Simulation summary

Calculations on O at a vacancy of Al near Al on Zr's site in Zr₄Al₃ (P6/mmm, no. 191) (replacing one 2d Zr atom) with r²SCAN yield a Δr(O, nearest ideal Al site) of 1.57 Å.